Simulation summary

Compound  Symmetry  System  Method  Remark  Mean electron mass [m_e]  experimental value
Bi5Sb3Se12  Pm, no. 6  +5.4% shear strain between [100] and [010]  r2SCAN+rVV10  -  0.35  -
MgSn3O4  P4mm, no. 99  at 0.5 GPa  rev-vdW-DF2  -  0.46  -
Ba3ZrTi2O9  Amm2, no. 38  +1% biaxial strain in the (100) plane  PBE  -  0.87  -
Sr2TiSnO6  P4/mmm, no. 123  at 2 GPa  PBE+U  doubtful: the k-points may have missed a band edge, or a crossing of bands  0.47  -
B-Nb2O5  C2/c  -1.5% uniaxial strain along [100]  BLYP  -  1.26  unstrained Nb2O5 (phase not stated): electron mass 3 m_e (density-of-states)
KLiTa2O6  R3  -  optB88-vdW  doubtful: the result may have an error that comes from the set-up or the analysis  0.71  -
AlInGa2O6  P-3m1  -  PBEsol  -  0.24  -
Ba2Ta2O7  Fd-3m, no. 227  on the lattice of Sr2Ta2O7  PBE  -  0.75  -